- monoclinic HfO2 (P2_1/c), Sn_Hf-Ca_Hf pair, charge -1, spin 1/2, about C1 symmetry, nucleus: Hf with 7 O at 1.98 to 2.32 Å, 2.09 Å from the atom with the most spin: DD-PBE0 on HSE06 geometries (remark: this charge is never the stable one) net spin on the atom (in its Voronoi cell) -0.014 electrons
- Ti3SiC2 (P6_3/mmc), vacancy-mediated migration of bismuth, substituting for Si, as a complex with a vacant Si site: RPBE on r2SCAN geometries (remark: the same calculation in r2SCAN missed its lab check; diffusion in real samples may be far faster) activation energy of diffusion with equilibrium vacancies (against bulk Si) 2.58 eV
- single Bi adatom at a close-packed step on vicinal Mo(110): r2SCAN+rVV10 (remark: this method missed its lab check on metal adatoms; the slab's magnetism may be an artefact) adsorption energy at the step's foot, from the free atom (negative if bound) -4.913 eV
- reaction Al(CH3CH(CH2)CH3)2I* → Al(CH3CH(CH2)CH3)2* + I* on Al-terminated D023-ZrAl3(110): rev-vdW-DF2 (remark: this method missed its lab check) activation barrier from the adsorbed reactant 0.48 eV, energy of the transition state relative to the gas-phase reactant -1.16 eV
- gas-phase protolysis Ti(CH3)2Cp2 + HI → Ti(CH3)Cp2I + CH4: transition-state theory with Eckart tunneling on r2SCAN-D4//ωB97X-D3(BJ) (remark: the same calculation in ωB97M-V missed its lab check on rates) log10 of the rate constant in cm³ molecule⁻¹ s⁻¹ (100 °C, high-pressure limit) -13.7, log10 of the rate constant in cm³ molecule⁻¹ s⁻¹ (200 °C, high-pressure limit) -13.8, log10 of the rate constant in cm³ molecule⁻¹ s⁻¹ (300 °C, high-pressure limit) -13.9, log10 of the rate constant in cm³ molecule⁻¹ s⁻¹ (400 °C, high-pressure limit) -14.0
- pristine Rh(111), Cl atom (in Cl2MoO; bonded to Mo) of reacted MoOCl4 (split into Cl2MoO (on Rh) and 2 × Cl (on Rh)), θ = 1.01 nm⁻²: PBEsol ΔSCF on r2SCAN+rVV10 geometries (remark: its lab check passed, but had no case like this; other products may be lower) core-level Cl 2p3/2 binding energy (from the Fermi level, calibrated to one measured line) 198.26 eV
- wurtzite GaN (P63mc), B on Ga's site next to Sn on Ga's site, charge +1, C1 symmetry, local vibrational mode: the 2nd highest of 7: r2SCAN (remark: may lie within the host's longitudinal optical band) harmonic wavenumber 760 cm-1, harmonic wavenumber (¹⁰B in place of ¹¹B at the defect's B) 775 cm-1
- zinc-blende GaAs, Rh_i defect, total magnetization (μB): 2 for q = +1, 1 for q = 0: HSE06 (remark: such values missed their lab check) relaxation energy (charge +1, from the geometry of charge 0) 0.23 eV, Huang Rhys factor (charge +1, from the geometry of charge 0) 20, effective phonon energy (charge +1, along the +1/0 configuration coordinate) 11 meV, relaxation energy (charge 0, from the geometry of charge +1) 0.15 eV, Huang Rhys factor (charge 0, from the geometry of charge +1) 14, effective phonon energy (charge 0, along the +1/0 configuration coordinate) 9 meV
- tetragonal SrTiO3 (I4/mcm), Na_Sr-Na_Sr pair, charge -1, spin 1/2, about C1 symmetry, nucleus: Na with 8 O at 2.54 to 2.85 Å, part of the defect, 2.83 Å from the atom with the most spin: PBEsol on HSE06 geometries (remark: this charge is never the stable one; some of the distortion may be the host's own; the isotropic part lacks core polarization) isotropic ²³Na hyperfine coupling a -1.29 MHz, axial ²³Na hyperfine coupling b (A∥ = a + 2b) 0.45 MHz
- reactant complex of the gas-phase ligand exchange MoO2(acac)2 + BCl3 → MoO2(acac)Cl + BCl2OC(CH3)(CHC(CH3)(O)), singlet; acac: acetylacetonate: r2SCAN-D4//ωB97X-D3(BJ) (ωB97X-V for some structures) (remark: not checked against measurements) enthalpy at 298 K relative to the separated reactants -88.5 kJ/mol
- cation-codoped polar orthorhombic HfO2 containing Mg (6.25% of cation sites) and Nb (12.5% of cation sites), unstressed, one Hf26Nb4Mg2O64 special quasi-random structure, single-domain, long axis labelled 1, positive 3 along the polarization relative to the fluorite parent phase: r2SCAN (remark: not checked against measurements) elastic constant C11 324 GPa, elastic constant C22 390 GPa, elastic constant C33 389 GPa, elastic constant C23 122 GPa, elastic constant C13 85 GPa, elastic constant C12 120 GPa
- antipolar orthorhombic (Pbca) Hf0.5Zr0.5O2 co-doped with 6.25 cat.% La and 6.25 cat.% P, relaxed lattice parameters and positions (zero stress), one Hf14Zr14La2P2O64 SQS, no configurational averaging: r2SCAN (remark: not checked against measurements; the polar phase is strongly distorted; a more distorted form of the stress-free polar phase is lower) energy relative to the polar Pca21 phase -17.8 meV per formula unit
- interstitial H near the Si(001)/SiO2 interface, 0.5 Å on the Si side of interface 1, coordinated by 2 Si at charge +1 and by 1 Si at charge -1: HSE06 (remark: one site in one model) net spin moment (charge state 0) 1 μB, length of the H atom's shortest bond, to Si (charge state 0) 1.486 Å, intrinsic atomic orbital (IAO) charge of the H atom (charge state 0) -0.08 e, largest Hirshfeld spin of one atom, on Si (charge state 0) 0.48 μB
- non-crystalline In-Ga oxide of metal composition In:Ga = 2:1, O atom (bonded to 1 In and 2 Ga; 2.52 Å from the defect) at an O vacancy holding two H (charge +2; as one H on metal and a hydroxyl; the missing O was bonded to 1 In and 2 Ga; nearest metals Ga at 2.0 Å, Ga at 2.1 Å, In at 2.4 Å, In at 3.0 Å and Ga at 3.7 Å): r2SCAN (remark: such values missed their lab check; a learned potential made the glass) quadrupole coupling C_Q of ¹⁷O 5.08 MHz, field-gradient asymmetry η 0.05
- surface reaction Al(CH2CHCH2)(CH3)_ads → Al(CH2CHCH2)_ads + CH3_ads on NiAl(100), Al termination: harmonic transition-state theory on optB88-vdW//rev-vdW-DF2 (remark: the same calculation in rev-vdW-DF2 missed its lab check on barriers) log10 of the forward rate constant in s⁻¹ (200 °C) 7.1, log10 of the forward rate constant in s⁻¹ (300 °C) 8.0, log10 of the forward rate constant in s⁻¹ (400 °C) 8.6, log10 of the backward rate constant in s⁻¹ (300 °C, per site at unit coverages) 4.8
- amorphous InGaZnO4 (cooled at 3 K/ps), O atom (bonded to 2 In and 2 Zn; 3.94 Å from the defect) at an O vacancy (charge +2; the missing O was bonded to 2 In, 1 Ga and 1 Zn; nearest metals Zn at 2.3 Å, Ga at 2.3 Å, In at 2.4 Å, In at 2.4 Å and Zn at 3.7 Å): r2SCAN (remark: such values missed their lab check; a learned potential made the glass) quadrupole coupling C_Q of ¹⁷O -1.40 MHz, field-gradient asymmetry η 0.54